| formula | symmetry | case | method | ΔEf [eV] |
|---|---|---|---|---|
| Ga5CuSe4 | I-4 | V_{Cu} (q = 0) center, Cu-rich growth conditions | r2SCAN+rVV10 | 0.10 |
| HfAg2Tl2Te4 | P42/mcm | V_{Ag} (q = 0) center, Ag-rich growth conditions | r2SCAN+rVV10 | 0.89 |
| Cd2Ca2P2Se | R-3m | V_{Se} (q = 0) center, Se-rich growth conditions | r2SCAN | 5.09 |
| WCa2TeO8 | P2/c | V_{O} (q = 0) center, O-rich growth conditions | r2SCAN | 1.21 |
| BeCN2 | I-4m2 | neutral Be vacancy, Be-rich | r2SCAN | 5.99 |
| Ga3ScBi4Ba8O24 | I4/mmm | V_{Bi} (q = 0) center, Bi-rich growth conditions | r2SCAN | 6.96 |
| Al2ZnCu3Si5AsP12 | I-4 | V_{Cu} (q = 0) center, Cu-rich growth conditions | r2SCAN | 1.74 |
| Mo2MgO4 | Fd-3m | V_{Mo} (q = 0) center, Mo-rich growth conditions | r2SCAN+U | 2.74 |
| RuBi12O20 | R3 | V_{Bi} (q = 0) center, Bi-rich growth conditions | r2SCAN | 1.48 |
| Ra3Ge2Si2Se | Ima2 | V_{Se} (q = 0) center, Se-rich growth conditions | r2SCAN+rVV10 | 4.65 |
| Al4CdP4Se | R3m | V_{Se} (q = 0) center, Se-rich growth conditions | r2SCAN | 2.21 |
| Al2Cd2Te5 | C2 | V_{Cd} (q = 0) center, Cd-rich growth conditions | r2SCAN+rVV10 | 2.49 |
| Ga3Ni2 | P-3m1 | V_{Ni} (q = 0) center, Ni-rich growth conditions | r2SCAN | 1.22 |
| AlMn3N | Pm-3m | V_{N} (q = 0) center, N-rich growth conditions | r2SCAN+rVV10 | 1.52 |
| MnTe2O5 | Pbcn | V_{O} (q = 0) center, O-rich growth conditions | r2SCAN+U | 3.02 |
| Sr5TeSe4 | R-3m | neutral Se vacancy, Se-rich | r2SCAN+rVV10 | 5.25 |